Simulation summary

Calculations on CuHg2InSe4 [I-4] with HSE06 yield a volume of 27.0 Å³/atom.

With r2SCAN, we obtain for Ta2Nb4C3 [P-3m1] a density of 10.13 g/cm³, a mean distance to the nearest neighbour of 2.193 Å, a lattice constant a of 3.126 Å, a lattice constant c of 14.91 Å and a mean distance from the Ta site to its 3 nearest neighbours of 2.187 Å.